When Zn_Co (site 1 of 2) in Fe5Co3B8 [Cm] (substituted fraction x = 1/6) is calculated with DFT (PBEsol), the energy of substitution is 1.58 eV.

We ran DFT (PBEsol) on C_N (site 2 of 4) in SnSi2N4 [Cc] (substituted fraction x = 1/16) and found that its energy of substitution is 3.02 eV.

When Br_S in RbAuZnS2 [C2/m] (substituted fraction x = 1/12) is calculated with r2SCAN+D3(BJ)-ATM, the energy of substitution is 1.35 eV.

When Pb_Sr in beta-SrHfS3 (substituted fraction x = 1/8) is calculated with r2SCAN+rVV10, the energy of substitution is 3.90 eV.

When Au_Zn (site 2 of 2) in ordered Mg0.25Zn0.75Te [Amm2] (substituted fraction x = 1/12) is calculated with r2SCAN+D3(BJ), the energy of substitution is 1.68 eV.

We ran HSE06+D3(BJ) on I_Te (site 1 of 4) in AuGaTe2 [P1] (substituted fraction x = 1/12) (remark: doubtful) and found that its energy of substitution is 0.10 eV.

We ran r2SCAN meta-GGA on Se_Ge in argutite (GeO2) (substituted fraction x = 1/16) and found that its energy of substitution is 5.42 eV.

When P_O (4-fold site) in LuTaO4 [P2/c] (substituted fraction x = 1/16) is calculated with DFT (PBEsol), the energy of substitution is 7.62 eV.

We ran AM05 on Pb_Sr (site 2 of 2) in Sr5Cu2O8 [I4/mmm] (substituted fraction x = 1/15) (remark: doubtful: it includes the strain energy of another functional's geometry) and found that its energy of substitution is 4.09 eV.

We ran SCAN on Ge_Al (site 2 of 5) in Ti2NbAl9 [C2/m] (substituted fraction x = 1/27) (remark: doubtful: it includes the strain energy of another functional's geometry) and found that its energy of substitution is -0.09 eV.

We ran AM05 on Ge_Sb in BaInSb [Pnma] (substituted fraction x = 1/8) (remark: doubtful: it includes the strain energy of another functional's geometry) and found that its energy of substitution is 0.78 eV.

When Cd_Al (site 2 of 2) in D022 NbAl3 (substituted fraction x = 1/27) is calculated with HSE06 hybrid DFT, the energy of substitution is 1.37 eV.

We ran PET-OMat-S+D3(BJ) (machine-learned potential) on Ba_La in LaCoH6 [R-3m] (substituted fraction x = 1/4) and found that its energy of substitution is 2.10 eV.

When Sb substituting for S (next to 2 In and 1 Sc) in ScInS3 [Cc] (1 in 18) is calculated with r2SCAN+D3(BJ), the energy of substitution is 2.57 eV.

When Zr_Zn in zinc-blende ZnTe (substituted fraction x = 1/16) is calculated with r2SCAN+D3(BJ)-ATM, the energy of substitution is 1.08 eV.

We ran r2SCAN+D3(BJ) on Au substituting for Cu in chalcostibite CuSbS2 [Pnma] (1 in 8) and found that its energy of substitution is 1.09 eV.

When P_Sb in Zr5Sb3As [P6_3/mcm] (substituted fraction x = 1/12) is calculated with optPBE-vdW (remark: doubtful: it includes the strain energy of another functional's geometry), the energy of substitution is -0.48 eV.

We ran BEEF-vdW on Al_Sn in Pd9Sn2Bi [P4/mmm] (substituted fraction x = 1/4) and found that its energy of substitution is -0.47 eV.

When Ag_Ir (next to 4 Ir and 8 Ta) in Ta3WIr4 [Pmmm] (substituted fraction x = 1/16) is calculated with r2SCAN meta-GGA, the energy of substitution is 2.06 eV.

We ran PET-OMat-S (machine-learned potential) on Se substituting for P (site 3 of 4) in InGa7P8 [Amm2] (1 in 16) and found that its energy of substitution is 0.01 eV.

We ran MACE-MPA-0 (machine-learned potential) on Se_Br in Cs2CuBrCl6 [I4/mmm] (substituted fraction x = 1/4) and found that its energy of substitution is -0.61 eV.

We ran r2SCAN+rVV10 on Sr_K in KFeF3 [Pm-3m] (substituted fraction x = 1/8) (remark: doubtful: the cells may be in different spin or electronic states, so their differences needn't come from the stated change) and found that its energy of substitution is -2.60 eV.

We ran DFT-LDA on Sb_Te in KYTe2 [R-3m] (substituted fraction x = 1/14) (remark: doubtful: it includes the strain energy of another functional's geometry) and found that its energy of substitution is 2.21 eV.

When Nb_Zr (site 3 of 4) in HfZr4CN4 [I4mm] (substituted fraction x = 1/20) is calculated with DFT (PBEsol), the energy of substitution is 1.42 eV.